{"compound": "V₂Cl₃Br₃", "space_group": "P6̄2m", "system": "Mg-on-vanadium substitution (Mg_V), 1/6 substitution", "method": "MACE-MPA-0 (machine-learned potential)", "remark": "doubtful: it includes the strain energy of another functional's geometry", "energy of substitution [eV]": -1.06}
{"compound": "stannite Cu₂CdSnS₄", "space_group": "I4̄2m", "system": "Te-on-Sn substitution (Te_Sn), 1/4 substitution", "method": "PBEsol", "energy of substitution [eV]": 2.13}